{"formula": "In2SeS", "sg": "P63mc, #186", "case": "free-standing 2D crystal, 2-layer", "xc": "r2SCAN+D3(BJ)", "mean nearest-neighbor separation [angstrom]": 2.583, "separation of the outermost nuclei along the surface normal [angstrom]": 13.45, "mean layer spacing [angstrom]": 8.138}
{"formula": "Ni4Zr3Si2", "sg": "P-62m, #189", "case": "(10-10) surface plane, 21.8 Å thin film", "xc": "DFT (r2SCAN)", "mean nearest-neighbor separation [angstrom]": 2.445, "film thickness t from the outermost nuclear positions [angstrom]": 20.50, "shortest interatomic distance d_min [angstrom]": 2.389}
{"formula": "Ru3Ni3Co2Ge2Si6", "sg": "P1, #1", "xc": "DFT (r2SCAN)", "D(E) averaged from about 0.4 eV below to about 0.4 eV above EF [states/eV per atom]": 0.332, "mixing enthalpy with respect to R3 CoNi3GeSi3 and R3 CoRu3GeSi3 [meV/atom]": -41.02}
{"formula": "Y2HfO5", "sg": "Cmcm", "xc": "DFT (r2SCAN)", "calculated band-gap energy [eV]": 4.74}